Compound, Space group, Method, Result
β-Ni3Sb, Fm-3m, r2SCAN, density ρ 9.81 g/cm³; energy relative to competing phases 68 meV per atom; atomisation energy per atom 4.19 eV per atom; Fermi-level density of states 0.61 per eV per atom
SrSbS2F, P21/m, r2SCAN+rVV10 with independent particles and HSE06's gap, ε_∞ (IPA) 8.62; spread of the absorption onset energy E_onset between polarisations 1.22 eV; photovoltaic efficiency limit for an absorber thickness of 500 nm 24.9 %; absorption coefficient at 589 nm 10.88 per μm